Simulation summary

Formula; Space group; Method; Remark; Result
C2HfTa; P4/mmm, tetragonal; DFT (r2SCAN); -; "absorption of a small sphere in water (400 to 700 nm) 17 μm²/μm³; absorption of a small sphere in water (700 to 1350 nm) 11 μm²/μm³"
NiO6ReSr; C2, monoclinic; r²SCAN+U; -; mean electron mass 4.70 electron masses
Ga5Ir4Pd; P4/mmm, tetragonal; DFT (r2SCAN); -; "states at the Fermi level per eV per atom of its element (Ir 5d) 0.23; states at the Fermi level per eV per atom of its element (Pd 4d) 0.12; states at the Fermi level per eV per atom of its element (Ga 4s) 0.063; states at the Fermi level per eV per atom of its element (Ga 4p) 0.098"
MgAl4VO8; R3m; r²SCAN+U; -; "electron density of states mass 0.40 m_e; effective density of conduction states at 300 K 6.4e+18 per cm³; distance to the next conduction band of its spin 2.06 eV; hole mass 32 m_e; hole density of states mass 32 m_e; effective density of valence states at 300 K 4.6e+21 per cm³"
B6TiV2; P6/mmm, hexagonal; DFT (r2SCAN); -; "quadrupole coupling size (V) 2.94 MHz; highest NQR line (V) 0.629 MHz; field gradient Vzz (B) 0.30 ×10²¹ V/m²; field gradient's asymmetry (B) 0.85; quadrupole coupling size (B) 0.291 MHz; highest NQR line (B) 0.162 MHz"
Au2ScZn; P4/mmm, tetragonal; DFT (r2SCAN); -; "plasma frequency 6.06 eV; rms Fermi velocity 7.77 ×10⁵ m/s; resistivity times mean free path 11.1 ×10⁻¹⁶ Ω m²; lowest plasma frequency 5.28 eV; highest plasma frequency 6.41 eV; resistivity times mean free path along best axis 10.5 ×10⁻¹⁶ Ω m²"
F3Pu; P63/mmc, hexagonal; DFT (r2SCAN); -; magnetisation 1.12 T
Mg2Pt2RhY3Zn; Amm2, orthorhombic; DFT (r2SCAN); -; "mean Bader charge (Y) 1.68 e; mean Bader charge (Mg) 1.42 e; mean Bader charge (Rh) -2.65 e; mean Bader charge (Pt) -2.50 e; mean Bader charge (Zn) -0.22 e"
S7Y2Zr2; Imm2, orthorhombic; DFT (r2SCAN); elastically unstable; "elastic constant (C44) -8.4 GPa; elastic constant (C55) 59.5 GPa; elastic constant (C66) 40.7 GPa"
MnSc2NpO8; Cmmm; r²SCAN shifted to the HSE06 gap; -; "refractive index at 589 nm (along a) 2.49; refractive index at 589 nm (along b) 2.22; refractive index at 589 nm (along c) 2.61"
CdCl6CrIn2; I4/m, tetragonal; r²SCAN+U+rVV10; -; site moments (Cr) 3.43 μB
Mo5O8Sn; P21/c, monoclinic; r²SCAN+U; -; "energy above hull 259 meV/atom; density 6.57 g/cm³; formation energy with spin-orbit coupling -1.563 eV/atom"
C12H10N2; Pc; r²SCAN+rVV10 shifted to the HSE06 gap; -; "refractive index at 589 nm (at 55° from c) 1.65; refractive index at 589 nm (along b) 1.86; refractive index at 589 nm (at 27° from a) 2.53"
HgNiO; Cmmm; DFT (r2SCAN); -; net moment 0.4 μB per atom
InNi2Sn; Pmmn, orthorhombic; DFT (r2SCAN); -; "electrons per atom (filled shells, Ni 3d) 8.9; band centre from the Fermi level (filled shells, Ni 3d) -1.81 eV; electrons per atom (filled shells, In 5s) 1.3; band centre from the Fermi level (filled shells, In 5s) -5.38 eV; electrons per atom (filled shells, In 5p) 2.1; band centre from the Fermi level (filled shells, In 5p) -3.22 eV"
Fe3RuY2; P63/mmc, hexagonal; DFT (r2SCAN); -; "plasma frequency 2.63 eV; rms Fermi velocity 2.46 ×10⁵ m/s; resistivity times mean free path 22.2 ×10⁻¹⁶ Ω m²; lowest plasma frequency 2.27 eV; highest plasma frequency 3.23 eV; resistivity times mean free path along best axis 16.0 ×10⁻¹⁶ Ω m²"
Al4Ca9; I4/m, tetragonal; DFT (r2SCAN); -; volume 32 Å³ per atom
SrMg4Pt2; P42/mnm; DFT (r2SCAN); -; volume 21 Å³ per atom
SrZnAsF; P4/nmm; DFT (r2SCAN); -; "elastic constant (C11) 135 GPa; elastic constant (C12) 22.7 GPa; elastic constant (C13) 37.7 GPa; elastic constant (C33) 83.8 GPa; elastic constant (C44) 34.6 GPa; elastic constant (C66) 24.5 GPa"
F6InLiTl; P312, trigonal; hybrid DFT (HSE06); -; sizes of the largest moments within atomic spheres (Tl) 0.27 μB
NiP2Ti; Pnma, orthorhombic; DFT (r2SCAN); metallic, and in good metals electrons carry most of the heat; "bulk over shear modulus 1.62; longitudinal sound speed 7.29 km/s; transverse sound speed 4.24 km/s; mean sound speed 4.70 km/s; Debye temperature 592 K; minimum lattice thermal conductivity 1.6 W/(m K)"
F6KOs; R-3, rhombohedral; DFT (r2SCAN); -; "elastic constant (C11) 41.0 GPa; elastic constant (C12) 14.4 GPa; elastic constant (C13) 8.3 GPa; elastic constant (C33) 40.6 GPa; elastic constant (C44) 8.7 GPa; elastic constant (C14) 1.5 GPa"
N5Sr2W2; C2/m, monoclinic; DFT (r2SCAN); -; bulk modulus 114 GPa
Ti3MoIr2; Cmmm; DFT (r2SCAN); -; "electrons per atom (filled shells, Ti 3d) 2.8; band centre from the Fermi level (filled shells, Ti 3d) -2.62 eV; electrons per atom (filled shells, Mo 4d) 5.5; band centre from the Fermi level (filled shells, Mo 4d) -2.09 eV; electrons per atom (filled shells, Ir 5d) 7.9; band centre from the Fermi level (filled shells, Ir 5d) -3.86 eV"